DFT results

triclinic Mn2Ni3Li5O10 (P-1, no. 2) was studied in r²SCAN+U, where its average QTAIM charge of Li equals 0.90 e, its average QTAIM charge of Ni equals 1.34 e, its average QTAIM charge of Mn equals 1.98 e and its average QTAIM charge of O equals -1.25 e.
Within r²SCAN, tetragonal Fe2LuSi2 (I4/mmm, no. 139) is found to have a volume of 15.0 A^3/atom.
4H-tin(IV) sulfide (P63mc, no. 186) was studied in r²SCAN+rVV10, where its average QTAIM charge of Sn equals 1.69 e and its average QTAIM charge of S equals -0.84 e.
orthorhombic NpCuPb2S5 (Cmc21, no. 36) was studied in r²SCAN, where its electron DOS mass mde equals 4.1 mₑ, its Nc at 300 K equals 2.1e+20 cm^-3, its separation between the lowest conduction band and the next one of the same spin equals 0.00 eV, its E_CBM(opposite spin) − E_CBM equals 1.07 eV, its mh equals 1.4 mₑ and its hole DOS mass mdh equals 1.4 mₑ.
Within r²SCAN, tetragonal Ru5TaZr2Si2 (P4/mbm, no. 127) is found to have an average interband contribution to Im(ε) in the 800–2500 nm range of 15.
tetragonal PdIr2ScB (P4/mmm, no. 123) was studied in r²SCAN, where its avg. Bader vol. (Sc) equals 10.1 Å3, its avg. Bader vol. (Ir) equals 19.4 Å3, its avg. Bader vol. (Pd) equals 16.3 Å3 and its avg. Bader vol. (B) equals 5.7 Å3.
Within r²SCAN, Hf4AlC2 (Cmcm) is found to have a DOS at EF with SOC of 0.39 per eV per atom and an atomization energy per atom with SOC of 6.87 eV per atom.
Within r²SCAN+U, monoclinic NiCrP2O8 (P21/m, no. 11) is found to have a magnetization M of 0.00 μB/atom.
Within r²SCAN, Al5As2PSe3 (Pmm2) is found to have an electron DOS mass mde of 0.60 mₑ, a Nc at 300 K of 1.2e+19 cm^-3, an energy of the next conduction band above the lowest one of 0.12 eV, a mh of 1.1 mₑ, a hole DOS mass mdh of 2.6 mₑ and an effective density of states in the valence band at 300 K of 1e+20 cm^-3.
Within r²SCAN+rVV10, C11H12Cl2N2S2 (Fdd2) is found to have a S 3p orbital occupancy per atom of 3.8, a S 3p-band center vs. VBM (occupied states) of -2.75 eV, a Cl 3p orbital occupancy per atom of 5.7 and a Cl 3p-band center vs. VBM (occupied states) of -0.57 eV.
monoclinic Ga2Zn4Mg3 (C2/m, no. 12) was studied in r²SCAN, where its bulk elastic modulus equals 64 GPa.
Within r²SCAN+rVV10, FrRbTe (Pnma) is found to have a volume of 48.7 A^3/atom.
SrLa2RhO6 (P21/c) was studied in r²SCAN, where its avg. Bader vol. (La) equals 18.7 Å3, its avg. Bader vol. (Sr) equals 15.3 Å3, its avg. Bader vol. (Rh) equals 10.9 Å3 and its avg. Bader vol. (O) equals 13.5 Å3.
Within r²SCAN, tetragonal In2Ca5As (I4/mcm, no. 140) is found to have an In 5s orbital occupancy per atom of 1.5, an In 5s-band center vs. EF (occupied states) of -5.28 eV, an In 5p orbital occupancy per atom of 3.2, an In 5p-band center vs. EF (occupied states) of -1.22 eV, an As 4s orbital occupancy per atom of 1.8 and an As 4s-band center vs. EF (occupied states) of -10.22 eV.
Within r²SCAN, cubic SnRhNiSc (F-43m, no. 216) is found to have an ε2 at 0.5 eV excluding the intraband (Drude) term of 76, an ε2 at 0.75 eV excluding the intraband (Drude) term of 28, an ε2 at 1 eV excluding the intraband (Drude) term of 20, an ε2 at 1.25 eV excluding the intraband (Drude) term of 9.8, an ε2 at 1.5 eV excluding the intraband (Drude) term of 18 and an ε2 at 2 eV excluding the intraband (Drude) term of 14.
Within r²SCAN, tetragonal CuPd3Zr8 (P4/mmm, no. 123) is found to have an elastic modulus c11 of 202 GPa, an elastic modulus c12 of 77.3 GPa, an elastic modulus c13 of 106 GPa, an elastic modulus c33 of 150 GPa, an elastic modulus c44 of 64.5 GPa and an elastic modulus c66 of 39.9 GPa.
Within r²SCAN+rVV10, tetragonal Bi4PtMg10 (I4/m, no. 87) is found to have an average QTAIM charge of Mg of 1.49 e, an average QTAIM charge of Pt of -5.08 e and an average QTAIM charge of Bi of -2.45 e.
Within r²SCAN+rVV10, C21H15NO8 (P1) is found to have a C 2p orbital occupancy per atom of 2.6, a C 2p-band center vs. VBM (occupied states) of -4.81 eV, a H 1s orbital occupancy per atom of 0.6, a H 1s-band center vs. VBM (occupied states) of -6.13 eV, an O 2p orbital occupancy per atom of 4.7 and an O 2p-band center vs. VBM (occupied states) of -3.53 eV.
Within r²SCAN+rVV10, orthorhombic Tl3CsBr4 (Cmmm, no. 65) is found to have a CBM effective mass of 0.41 mₑ.
Within r²SCAN+rVV10 shifted to the HSE06 gap, orthorhombic Cs5AtBr4 (Immm, no. 71) is found to have a threshold energy for direct absorption of 1 per micrometer of 4.71 eV, a theoretical absorption onset relative to the band gap of 0.20 eV, a threshold energy for direct absorption of 10 per micrometer of 5.50 eV, a direct-transition absorption coefficient α(589 nm) of 0.00 per μm and a η_max of an ideal 0.5 μm thick solar cell (direct transitions only) of 0.0 %.
Within r²SCAN, Zr2WNi (P4/mmm) is found to have an average QTAIM charge of Zr of 1.26 e, an average QTAIM charge of W of -1.30 e and an average QTAIM charge of Ni of -1.21 e.
Within r²SCAN, tetragonal Ru5Hf2SiB2 (P4/mbm, no. 127) is found to have a reflectance at 450 nm of 47 %, a reflectance at 550 nm of 44 %, a reflectance at 633 nm of 47 % and a reflectance at 650 nm of 47 %.
Within r²SCAN+U, triclinic V15TiO24 (P1, no. 1) is found to have a magnetization M of 0.12 μB/atom.
Within r²SCAN, tetragonal W5VTa4 (P4/mmm, no. 123) is found to have an average interband contribution to Im(ε) in the 800–2500 nm range of 21.